Calculations on the Sb_Ge defect (site 1 of 5) in monoclinic Sn3Si5C3Ge5 [Pm] (1 out of 10) with r2SCAN+SOC (remark: doubtful: it includes the strain energy of another functional's geometry) yield a substitution energy of 1.18 eV. With TM, we obtain for the Ge_C defect (site 3 of 7) in orthorhombic Hf4Nb2TiC7 [Imm2] (1 out of 14) (remark: doubtful: it includes the strain energy of another functional's geometry) a substitution energy of 2.92 eV. With r²SCAN, we obtain for the Hf_Ti defect in cubic TiV3 [Fm-3m] (1 out of 8) a substitution energy of 0.47 eV. Calculations on the Sn_Ga defect (site 1 of 2) in trigonal Ga2AlN3 [P31m] (1 out of 12) with r²SCAN yield a substitution energy of 3.77 eV. Calculations on Sn substituting for V in TaVO5 [P4/nmm] (1 in 4) with GGA-PBEsol yield a substitution energy of 5.52 eV. With optB88-vdW, we obtain for Hf substituting for Sc (site 1 of 3) in Sc5SiS5 [C2/m] (1 in 20) (remark: doubtful: it includes the strain energy of another functional's geometry) a substitution energy of 0.67 eV. With r²SCAN, we obtain for the Sn_Ge defect in kesterite Ag2ZnGeSe4 (1 out of 5) a substitution energy of -0.29 eV. With r²SCAN, we obtain for the Zn_Cu defect in cubic NiCuAl2 [Fm-3m] (1 out of 8) a substitution energy of 0.89 eV. With HSE, we obtain for the Bi_Sn defect (site 1 of 2) in monoclinic SrCaSn2Te4 [P2/m] (1 out of 8) (remark: doubtful: it includes the strain energy of another functional's geometry) a substitution energy of 1.32 eV. Calculations on the Si_Ga defect in tetragonal Mg9InGa2 [P4/mmm] (1 out of 8) with GGA-PBEsol yield a substitution energy of 0.37 eV. With r2SCAN+D3(BJ), we obtain for Ge substituting for Ga in GaVO4 [Cmcm] (1 in 6) a substitution energy of 2.13 eV. With MACE-MPA-0 (machine-learned potential), we obtain for the I_Te defect in tetragonal Hf5Te4 [I4/m] (1 out of 12) a substitution energy of 1.11 eV.